Simulation summary

[MS2] InAl₃As₂P₂ (Pmm2, #25) (remark: doubtful: it includes the strain energy of another functional's geometry): InAl₃As₄–InAl₃P₄ mixing energy (Pmm2 endmembers as reference) = 8.508 meV atom⁻¹